Compound, Space group, Functional, Remark, "E_mix (ref. BaSrZr2O6 and CaSrZr2O6, both Amm2) [meV atom⁻¹]"
orthorhombic BaCaSr2Zr4O12, No. 44, PBEsol, doubtful: the cell and its end members may not have kept one structure, 3.157